Formula & Space group & Case & Theory & Remark & Result \\
\hline
amorphous SiO$_{2}$ with 4.1 OH/nm² & - & dimethylbis(methylcyclopentadienyl)hafnium adsorbed on a full inhibitor layer of acetic acid (bound by AcOH + OH* → C2H3O2* + H2O; 3.4 per nm²), 1.45 nm² surface unit cell & rev-vdW-DF2//r2SCAN+rVV10 & not checked against measurements; one patch of a glass that a learned potential made; the slab has a lower form & E$_{ads}$ of the molecule (negative = bound) -0.79 eV \\
InGaZnO$_{4}$ & P2/m, #10 & Si-on-Ga substitution complexed with a native O interstitial, Ga and Zn ordered in rows, charge +1, C1 but nearly Cs symmetry, local vibrational mode: the 2nd highest of 4, mainly a stretch of O-Si & HSE06 at r2SCAN's lattice & its lab check passed, but had no case like this & ω$_{harm}$ 796 cm⁻¹ \\